Se5 Ta2 in I4/mmm, #139, keeping the Ta₂S₅ lattice
functional: DFT (PBEsol)
N(E) within ~0.2 eV of E_F: 0.436 states/eV per atom